{"compound": "pristine p(2×2)-reconstructed Si(100) with buckled dimers", "system": "O atom (in O4Ru; bonded to Ru, and to Si of the surface; O-Ru 2.01 Å, O-surface Si 1.63 Å; one of 2 alike) of reacted RuO4 (inserted into a surface Si-Si bond), coverage = 0.85/nm2", "method": "PBEsol ΔSCF on r2SCAN+rVV10 geometries", "remark": "its lab check passed, but had no case like this; other products may be lower", "binding energy E_b of the oxygen 1s level with respect to the vacuum level of the surface without adsorbates (calibrated to one measured line) [eV]": 534.51}
{"compound": "wurtzite ZnO(101̄0) bearing 11.9 F per nm² after fluorination", "system": "surface O atom (bonded to 3 Zn, and to Xe of the adsorbate; 1.4 Å below the adsorbate-free surface's top heavy atom) beside reacted XeF2 (split into FXe (on O) and F (on Zn)), coverage = 0.75/nm2", "method": "HSE06 ΔSCF on r2SCAN+rVV10 geometries", "remark": "its lab check passed, but had no case like this; the surface is metastable, as it has a lower form; other products may be lower", "binding energy E_b of the oxygen 1s level with respect to the vacuum level of the surface without adsorbates (calibrated to one measured line) [eV]": 537.56, "ΔBE(O 1s) vs. the substrate peak [eV]": 0.32}